{"compound": "ordered Ba0.5Sr1.5Zn", "space_group": "#12", "method": "r2SCAN meta-GGA", "modulus of rigidity (G) [GPa]": 4.5, "modulus of elasticity in tension [GPa]": 12.0, "Poisson ratio (ν)": 0.35, "mass density [g/cm3]": 3.45, "bulk modulus of elasticity [GPa]": 11.7, "universal elastic anisotropy index": 2.1}
{"compound": "NaBa3Ir2O9", "space_group": "#194", "method": "r2SCAN meta-GGA", "modulus of rigidity (G) [GPa]": 33.2, "modulus of elasticity in tension [GPa]": 88.8, "Poisson ratio (ν)": 0.34, "mass density [g/cm3]": 7.37, "bulk modulus of elasticity [GPa]": 90.9, "universal elastic anisotropy index": 1.1}
{"compound": "NiRhBi2", "space_group": "#164", "method": "r2SCAN meta-GGA", "modulus of rigidity (G) [GPa]": 42.2, "modulus of elasticity in tension [GPa]": 112, "Poisson ratio (ν)": 0.33, "mass density [g/cm3]": 11.9, "bulk modulus of elasticity [GPa]": 112, "universal elastic anisotropy index": 0.39}
{"compound": "Ba3Ga2Se6", "space_group": "C2/c", "method": "r²SCAN+rVV10", "modulus of rigidity (G) [GPa]": 17.1, "modulus of elasticity in tension [GPa]": 43.9, "Poisson ratio (ν)": 0.28, "mass density [g/cm3]": 5.16, "bulk modulus of elasticity [GPa]": 32.7, "universal elastic anisotropy index": 0.59}
{"compound": "Ca2Zn3Ga", "space_group": "Cm", "method": "r2SCAN meta-GGA", "modulus of rigidity (G) [GPa]": 33.9, "modulus of elasticity in tension [GPa]": 83.8, "Poisson ratio (ν)": 0.23, "mass density [g/cm3]": 4.62, "bulk modulus of elasticity [GPa]": 52.1, "universal elastic anisotropy index": 0.39}
{"compound": "Zr3C2", "space_group": "#164", "method": "r2SCAN meta-GGA", "modulus of rigidity (G) [GPa]": 55.2, "modulus of elasticity in tension [GPa]": 147, "Poisson ratio (ν)": 0.33, "mass density [g/cm3]": 6.28, "bulk modulus of elasticity [GPa]": 144, "universal elastic anisotropy index": 6.4}
{"compound": "Hf4NiCu", "space_group": "#123", "method": "r2SCAN meta-GGA", "modulus of rigidity (G) [GPa]": 59.0, "modulus of elasticity in tension [GPa]": 154, "Poisson ratio (ν)": 0.30, "mass density [g/cm3]": 12.8, "bulk modulus of elasticity [GPa]": 131, "universal elastic anisotropy index": 0.30}
{"compound": "IrCu", "space_group": "#129", "method": "r2SCAN meta-GGA", "modulus of rigidity (G) [GPa]": 112, "modulus of elasticity in tension [GPa]": 290, "Poisson ratio (ν)": 0.30, "mass density [g/cm3]": 16.4, "bulk modulus of elasticity [GPa]": 233, "universal elastic anisotropy index": 0.87}
{"compound": "C6H14ClGdN10O7", "space_group": "P-1", "method": "r²SCAN+rVV10", "modulus of rigidity (G) [GPa]": 11.0, "modulus of elasticity in tension [GPa]": 28.4, "Poisson ratio (ν)": 0.28, "mass density [g/cm3]": 2.31, "bulk modulus of elasticity [GPa]": 18.8, "universal elastic anisotropy index": 2.8}
{"compound": "La4Ru", "space_group": "#141", "method": "r2SCAN meta-GGA", "modulus of rigidity (G) [GPa]": 15.7, "modulus of elasticity in tension [GPa]": 40.3, "Poisson ratio (ν)": 0.29, "mass density [g/cm3]": 6.30, "bulk modulus of elasticity [GPa]": 30.3, "universal elastic anisotropy index": 0.21}
{"compound": "beta-silver metavanadate", "space_group": "#8", "experiment": "AgVO3 (orthorhombic): density = 5200 kg/m³", "method": "r2SCAN meta-GGA", "modulus of rigidity (G) [GPa]": 17.9, "modulus of elasticity in tension [GPa]": 50.5, "Poisson ratio (ν)": 0.41, "mass density [g/cm3]": 5.51, "bulk modulus of elasticity [GPa]": 77.8, "universal elastic anisotropy index": 7.2}
{"compound": "Ba2GeSe2S2", "space_group": "P21/m", "method": "r²SCAN+rVV10", "modulus of rigidity (G) [GPa]": 18.1, "modulus of elasticity in tension [GPa]": 46.1, "Poisson ratio (ν)": 0.28, "mass density [g/cm3]": 4.66, "bulk modulus of elasticity [GPa]": 33.7, "universal elastic anisotropy index": 1.1}
{"compound": "Nb12GaSn3", "space_group": "#47", "method": "r2SCAN meta-GGA", "modulus of rigidity (G) [GPa]": 37.4, "modulus of elasticity in tension [GPa]": 105, "Poisson ratio (ν)": 0.40, "mass density [g/cm3]": 8.74, "bulk modulus of elasticity [GPa]": 171, "universal elastic anisotropy index": 0.41}
{"compound": "C16H12BrNO", "space_group": "#2", "method": "r²SCAN+rVV10", "modulus of rigidity (G) [GPa]": 4.5, "modulus of elasticity in tension [GPa]": 12.1, "Poisson ratio (ν)": 0.34, "mass density [g/cm3]": 1.69, "bulk modulus of elasticity [GPa]": 11.5, "universal elastic anisotropy index": 9.9}
{"compound": "Ca2RuAuN", "space_group": "#123", "method": "r2SCAN meta-GGA", "modulus of rigidity (G) [GPa]": 44.1, "modulus of elasticity in tension [GPa]": 113, "Poisson ratio (ν)": 0.29, "mass density [g/cm3]": 6.89, "bulk modulus of elasticity [GPa]": 76.4, "universal elastic anisotropy index": 2.8}
{"compound": "Ti6BSe2", "space_group": "#189", "method": "r2SCAN meta-GGA", "modulus of rigidity (G) [GPa]": 86.3, "modulus of elasticity in tension [GPa]": 218, "Poisson ratio (ν)": 0.26, "mass density [g/cm3]": 5.72, "bulk modulus of elasticity [GPa]": 152, "universal elastic anisotropy index": 0.14}